Task: estimate the DFT-r2SCAN result for Si_As-V_As in zinc-blende GaAs (total magnetic moment 0 μB for q = 0 and 1 μB for q = -1) (remark: one charge is never the lowest (negative U); such values missed their lab check).
Answer: relaxation energy (charge 0, from the geometry of charge -1) 0.35 eV, Huang Rhys factor (charge 0, from the geometry of charge -1) 30, effective phonon energy (charge 0, along the 0/-1 configuration coordinate) 11 meV, relaxation energy (charge -1, from the geometry of charge 0) 0.46 eV, Huang Rhys factor (charge -1, from the geometry of charge 0) 37 and effective phonon energy (charge -1, along the 0/-1 configuration coordinate) 12 meV

Task: estimate the DFT-HSE06 result for vanadium on the Si site neighboring the C vacancy in 4H-SiC in P63mc (on the hexagonal C and hexagonal Si sites, net moment 1 μB at charge 0 and 0 μB at charge -1) (remark: the spin is unsure; a lower electronic state was found; such values missed their lab check).
Answer: relaxation energy (charge 0, from the geometry of charge -1) 0.57 eV, Huang Rhys factor (charge 0, from the geometry of charge -1) 13, effective phonon energy (charge 0, along the 0/-1 configuration coordinate) 38 meV, relaxation energy (charge -1, from the geometry of charge 0) 0.66 eV, Huang Rhys factor (charge -1, from the geometry of charge 0) 13 and effective phonon energy (charge -1, along the 0/-1 configuration coordinate) 46 meV

Q: What does DFT-r2SCAN give for W on Hf's site next to interstitial H in HfZrO4 in Pc (net spin 2 μB at charge +1 and 1 μB at charge 0, in a metastable form at charge +1) (remark: a lower electronic state was found; such values missed their lab check)?
A: The relaxation energy (charge +1, from the geometry of charge 0) is 2.69 eV.

Q: What does DFT-r2SCAN give for Ge_Ga-Mn_Ga in wurtzite GaN in P63mc (total magnetic moment 4 μB for q = +1 and 5 μB for q = 0) (remark: such values missed their lab check)?
A: The relaxation energy (charge +1, from the geometry of charge 0) is 0.57 eV, the Huang Rhys factor (charge +1, from the geometry of charge 0) is 10, the effective phonon energy (charge +1, along the +1/0 configuration coordinate) is 50 meV, the relaxation energy (charge 0, from the geometry of charge +1) is 0.63 eV, the Huang Rhys factor (charge 0, from the geometry of charge +1) is 11 and the effective phonon energy (charge 0, along the +1/0 configuration coordinate) is 50 meV.

Task: estimate the DFT-r2SCAN result for O_N-V_N in beta-Si3N4 in P63/m (first N site 3-coordinate by Si, mean 1.73 Å, second N site 3-coordinate by Si, mean 1.74 Å, spin-only moments 0 μB (charge +2) and 1 μB (charge +1), charge +2 in a higher-lying local minimum) (remark: one charge is never the lowest (negative U); the pair isn't bound at some charges; such values missed their lab check).
Answer: relaxation energy (charge +2, from the geometry of charge +1) 1.29 eV, Huang Rhys factor (charge +2, from the geometry of charge +1) 31, effective phonon energy (charge +2, along the +2/+1 configuration coordinate) 37 meV, relaxation energy (charge +1, from the geometry of charge +2) 1.56 eV, Huang Rhys factor (charge +1, from the geometry of charge +2) 34 and effective phonon energy (charge +1, along the +2/+1 configuration coordinate) 42 meV

Task: estimate the DFT-HSE06 result for C_O-P_Si in low quartz (SiO2) (total magnetic moment 2 μB for q = +1 and 1 μB for q = 0) (remark: such values missed their lab check).
Answer: relaxation energy (charge +1, from the geometry of charge 0) 1.33 eV, Huang Rhys factor (charge +1, from the geometry of charge 0) 23, effective phonon energy (charge +1, along the +1/0 configuration coordinate) 49 meV, relaxation energy (charge 0, from the geometry of charge +1) 1.38 eV, Huang Rhys factor (charge 0, from the geometry of charge +1) 23 and effective phonon energy (charge 0, along the +1/0 configuration coordinate) 50 meV

Task: estimate the DFT-r2SCAN result for the Sb_La defect in hexagonal La2O3 (total spin moment of 1 μB in the -1 charge state and 0 μB in the -2 charge state, with a metastable structure in the -1 charge state) (remark: one charge is never the lowest (negative U); such values missed their lab check).
Answer: relaxation energy (charge -1, from the geometry of charge -2) 1.05 eV and relaxation energy (charge -2, from the geometry of charge -1) 1.32 eV

Q: What does DFT-HSE06 give for N_O-V_O in alpha-Al2O3 (total spin moment of 0 μB in the +3 charge state and 1 μB in the +2 charge state, with a metastable structure in the +3 charge state) (remark: a lower electronic state was found; such values missed their lab check)?
A: The relaxation energy (charge +3, from the geometry of charge +2) is 2.11 eV and the relaxation energy (charge +2, from the geometry of charge +3) is 4.47 eV.

Task: estimate the DD-r2SCAN result for P on Si's site in ZrSiO4 in I41/amd (net spin 1 μB at charge -2 and 0 μB at charge -3, in a metastable form at charge -3) (remark: one charge is never the lowest (negative U); a lower electronic state was found; such values missed their lab check).
Answer: relaxation energy (charge -2, from the geometry of charge -3) 1.33 eV, Huang Rhys factor (charge -2, from the geometry of charge -3) 29, effective phonon energy (charge -2, along the -2/-3 configuration coordinate) 40 meV, relaxation energy (charge -3, from the geometry of charge -2) 1.25 eV, Huang Rhys factor (charge -3, from the geometry of charge -2) 30 and effective phonon energy (charge -3, along the -2/-3 configuration coordinate) 36 meV

Task: estimate the DFT-HSE06 result for Bi_Si-Cl_i in diamond cubic Si (total magnetic moment 1 μB for q = +1 and 0 μB for q = 0) (remark: it has rearranged away from the named sites; one charge is never the lowest (negative U); the pair isn't bound at some charges; such values missed their lab check).
Answer: relaxation energy (charge +1, from the geometry of charge 0) 0.13 eV, Huang Rhys factor (charge +1, from the geometry of charge 0) 14, effective phonon energy (charge +1, along the +1/0 configuration coordinate) 9 meV, relaxation energy (charge 0, from the geometry of charge +1) 0.13 eV, Huang Rhys factor (charge 0, from the geometry of charge +1) 14 and effective phonon energy (charge 0, along the +1/0 configuration coordinate) 10 meV

Task: estimate the DD-r2SCAN result for Si on Ga's site next to interstitial F in InGaZnO4 in P2/m (with its cations ordered, net spin 2 μB at charge +2 and 1 μB at charge +1) (remark: the same atoms are lower as another defect; the pair isn't bound at some charges; such values missed their lab check).
Answer: relaxation energy (charge +2, from the geometry of charge +1) 1.15 eV, Huang Rhys factor (charge +2, from the geometry of charge +1) 39, effective phonon energy (charge +2, along the +2/+1 configuration coordinate) 25 meV, relaxation energy (charge +1, from the geometry of charge +2) 1.41 eV, Huang Rhys factor (charge +1, from the geometry of charge +2) 41 and effective phonon energy (charge +1, along the +2/+1 configuration coordinate) 31 meV

Q: What does DD-r2SCAN give for Zn_Al-V_N in wurtzite AlN in P63mc (total magnetic moment 1 μB for q = +1 and 0 μB for q = 0) (remark: such values missed their lab check)?
A: The relaxation energy (charge +1, from the geometry of charge 0) is 1.10 eV, the Huang Rhys factor (charge +1, from the geometry of charge 0) is 34, the effective phonon energy (charge +1, along the +1/0 configuration coordinate) is 28 meV, the relaxation energy (charge 0, from the geometry of charge +1) is 1.22 eV, the Huang Rhys factor (charge 0, from the geometry of charge +1) is 32 and the effective phonon energy (charge 0, along the +1/0 configuration coordinate) is 34 meV.

Q: What does DFT-r2SCAN give for the N_O defect in anatase TiO2 (total magnetic moment 0 μB for q = +5 and 1 μB for q = +4) (remark: it has rearranged away from the named sites; one charge is never the lowest (negative U); from an extrapolated curve; such values missed their lab check)?
A: The relaxation energy (charge +4, from the geometry of charge +5) is 1.23 eV and the Huang Rhys factor (charge +4, from the geometry of charge +5) is 24.

Task: estimate the DD-r2SCAN result for C on O's site in HfO2 in Pca21 (on the O site with 4 Hf neighbours at a mean 2.18 Å, net spin 0 μB at charge +2 and 1 μB at charge +1, in a metastable form at charge +2) (remark: a lower electronic state was found; such values missed their lab check).
Answer: relaxation energy (charge +2, from the geometry of charge +1) 1.42 eV, Huang Rhys factor (charge +2, from the geometry of charge +1) 44, effective phonon energy (charge +2, along the +2/+1 configuration coordinate) 28 meV, relaxation energy (charge +1, from the geometry of charge +2) 1.49 eV, Huang Rhys factor (charge +1, from the geometry of charge +2) 44 and effective phonon energy (charge +1, along the +2/+1 configuration coordinate) 30 meV

Task: estimate the DFT-r2SCAN result for Mg_Zn-V_O in zincite (ZnO) (total magnetic moment 0 μB for q = +2 and 1 μB for q = +1) (remark: one charge is never the lowest (negative U); the pair isn't bound at some charges; from an extrapolated curve; such values missed their lab check).
Answer: relaxation energy (charge +1, from the geometry of charge +2) 0.75 eV and Huang Rhys factor (charge +1, from the geometry of charge +2) 41

Q: What does DFT-r2SCAN give for As_C-V_C in cubic diamond (C) (total magnetic moment 1 μB for q = 0 and 0 μB for q = -1) (remark: such values missed their lab check)?
A: The relaxation energy (charge 0, from the geometry of charge -1) is 0.04 eV, the Huang Rhys factor (charge 0, from the geometry of charge -1) is 0.41, the effective phonon energy (charge 0, along the 0/-1 configuration coordinate) is 101 meV, the relaxation energy (charge -1, from the geometry of charge 0) is 0.05 eV, the Huang Rhys factor (charge -1, from the geometry of charge 0) is 0.46 and the effective phonon energy (charge -1, along the 0/-1 configuration coordinate) is 111 meV.

Q: What does DFT-HSE06 give for the C_O defect in monoclinic ZrO2 (O site with 3 Zr ligands, mean bond length 2.09 Å, net spin moment 1 μB when the charge is +5 and 0 μB when it is +4, metastable geometry at charge +5) (remark: it has rearranged away from the named sites; one charge is never the lowest (negative U); such values missed their lab check)?
A: The relaxation energy (charge +5, from the geometry of charge +4) is 2.01 eV and the relaxation energy (charge +4, from the geometry of charge +5) is 1.75 eV.

Task: estimate the DFT-r2SCAN result for the Mn_Ti defect in tetragonal SrTiO3 in I4/mcm (total magnetic moment 3 μB for q = 0 and 4 μB for q = -1) (remark: depends on the cell's size; may include a distortion of the host itself; from an extrapolated curve; such values missed their lab check).
Answer: relaxation energy (charge -1, from the geometry of charge 0) 1.13 eV and Huang Rhys factor (charge -1, from the geometry of charge 0) 35